When InMo2O2 (space group R-3m) is calculated with r2SCAN meta-GGA, the ρ is 8.18 g/cm^3, the cohesive energy (E$_{coh}$) is 5.07 eV atom⁻¹ and the density of states at the Fermi level is 0.312 per eV per atom. When Zr7N (space group P21/m) (no spin) is calculated with r2SCAN meta-GGA, the ρ is 6.53 g/cm^3, the cohesive energy (E$_{coh}$) is 6.09 eV atom⁻¹ and the density of states at the Fermi level is 0.675 per eV per atom. When ordered ScSn$_{0.5}$Si$_{0.5}$Se$_{3}$ (space group P-1) is calculated with r2SCAN+rVV10, the ρ is 4.03 g/cm^3, the signed distance to the hull of all other phases (positive above) is 48 meV/atom and the cohesive energy (E$_{coh}$) is 4.48 eV atom⁻¹. When Au$_{5}$Ge$_{2}$As$_{3}$ (space group I4/mmm) is calculated with r2SCAN+rVV10, the ρ is 11.75 g/cm^3, the signed distance to the hull of all other phases (positive above) is 200 meV/atom, the cohesive energy (E$_{coh}$) is 3.51 eV atom⁻¹ and the density of states at the Fermi level is 0.41 per eV per atom. When Ag$_{2}$TaNbTe$_{5}$ (space group P-1) is calculated with r2SCAN+rVV10, the ρ is 8.14 g/cm^3, the signed distance to the hull of all other phases (positive above) is 43 meV/atom, the cohesive energy (E$_{coh}$) is 4.09 eV atom⁻¹ and the density of states at the Fermi level is 0.31 per eV per atom. When Ti$_{2}$O$_{3}$ (space group I-42d) is calculated with r2SCAN+U, the ρ is 4.27 g/cm^3 and the signed distance to the hull of all other phases (positive above) is 204 meV/atom. As measured, Ti2O3 (trigonal, R-3c) has a density of 4.6 g/cm³. We ran r2SCAN meta-GGA on FeN (space group P63mc) and found that its ρ is 5.24 g/cm^3 and its cohesive energy (E$_{coh}$) is 4.85 eV atom⁻¹. When Sc3Si4Bi3 (space group Pmmm) is calculated with r2SCAN+rVV10, the ρ is 6.82 g/cm^3, the signed distance to the hull of all other phases (positive above) is 142 meV/atom, the cohesive energy (E$_{coh}$) is 4.35 eV atom⁻¹ and the density of states at the Fermi level is 0.44 per eV per atom. When Y$_{2}$ScFe$_{6}$Os$_{3}$B$_{6}$ (space group C222) is calculated with r2SCAN meta-GGA, the ρ is 9.28 g/cm^3, the signed distance to the hull of all other phases (positive above) is 84 meV/atom, the cohesive energy (E$_{coh}$) is 6.01 eV atom⁻¹ and the density of states at the Fermi level is 0.42 per eV per atom. We ran r2SCAN meta-GGA on Co$_{2}$RhSi (space group Cmcm) and found that its ρ is 8.74 g/cm^3, its signed distance to the hull of all other phases (positive above) is 144 meV/atom, its cohesive energy (E$_{coh}$) is 5.18 eV atom⁻¹ and its density of states at the Fermi level is 0.60 per eV per atom. When Ni$_{2}$MnGeO$_{6}$ (space group P6$_{3}$/mcm) is calculated with r2SCAN+U, the ρ is 5.36 g/cm^3 and the signed distance to the hull of all other phases (positive above) is 317 meV/atom. We ran r2SCAN+U on BaNi$_{2}$Cl$_{6}$ (space group Fd-3m) and found that its ρ is 3.40 g/cm^3 and its signed distance to the hull of all other phases (positive above) is 253 meV/atom. We ran r2SCAN meta-GGA on CoNi (space group Pmma) and found that its ρ is 9.19 g/cm^3, its signed distance to the hull of all other phases (positive above) is -9 meV/atom, its cohesive energy (E$_{coh}$) is 4.71 eV atom⁻¹ and its density of states at the Fermi level is 0.55 per eV per atom. We ran r2SCAN meta-GGA on In$_{2}$Al (space group P-3) and found that its ρ is 6.22 g/cm^3, its cohesive energy (E$_{coh}$) is 2.78 eV atom⁻¹ and its density of states at the Fermi level is 0.41 per eV per atom. When CuSn$_{2}$Bi$_{3}$ (space group P-3) is calculated with r2SCAN+rVV10, the ρ is 8.31 g/cm^3, the signed distance to the hull of all other phases (positive above) is 57 meV/atom, the cohesive energy (E$_{coh}$) is 3.07 eV atom⁻¹ and the density of states at the Fermi level is 0.20 per eV per atom. When CeNb2Sb4 (space group Pbcm) is calculated with r2SCAN+rVV10, the ρ is 7.67 g/cm^3, the signed distance to the hull of all other phases (positive above) is 127 meV/atom, the cohesive energy (E$_{coh}$) is 4.67 eV atom⁻¹ and the density of states at the Fermi level is 0.47 per eV per atom. We ran r2SCAN meta-GGA on Sc$_{2}$HfN (space group R-3m) and found that its ρ is 6.75 g/cm^3, its signed distance to the hull of all other phases (positive above) is 20 meV/atom, its cohesive energy (E$_{coh}$) is 5.88 eV atom⁻¹ and its density of states at the Fermi level is 0.48 per eV per atom. When BaMn2Te2S (space group Pmmn) is calculated with r2SCAN+rVV10, the ρ is 4.79 g/cm^3, the signed distance to the hull of all other phases (positive above) is 30 meV/atom and the cohesive energy (E$_{coh}$) is 4.11 eV atom⁻¹. We ran r2SCAN meta-GGA on La$_{3}$YO$_{6}$ (space group C2/m) and found that its ρ is 6.20 g/cm^3, its signed distance to the hull of all other phases (positive above) is 30 meV/atom and its cohesive energy (E$_{coh}$) is 6.99 eV atom⁻¹. When Fe2Ni2PdAs4 (space group Cm) is calculated with r2SCAN+rVV10, the ρ is 7.83 g/cm^3, the signed distance to the hull of all other phases (positive above) is 50 meV/atom, the cohesive energy (E$_{coh}$) is 4.25 eV atom⁻¹ and the density of states at the Fermi level is 0.43 per eV per atom. When ScNbSe$_{4}$ (space group P1) is calculated with r2SCAN+rVV10, the ρ is 5.25 g/cm^3, the signed distance to the hull of all other phases (positive above) is 87 meV/atom, the cohesive energy (E$_{coh}$) is 4.89 eV atom⁻¹ and the density of states at the Fermi level is 0.37 per eV per atom. We ran r2SCAN+U on ZnNi$_{2}$O$_{4}$ (space group I4$_{1}$/a) and found that its ρ is 5.95 g/cm^3. When GaHf$_{2}$O$_{4}$ (space group Imm2) is calculated with r2SCAN meta-GGA, the ρ is 9.61 g/cm^3, the signed distance to the hull of all other phases (positive above) is 89 meV/atom, the cohesive energy (E$_{coh}$) is 7.02 eV atom⁻¹ and the density of states at the Fermi level is 0.05 per eV per atom. When Au$_{2}$SnMoS$_{6}$ (space group P1) is calculated with r2SCAN+rVV10, the ρ is 5.93 g/cm^3, the signed distance to the hull of all other phases (positive above) is 41 meV/atom and the cohesive energy (E$_{coh}$) is 4.00 eV atom⁻¹.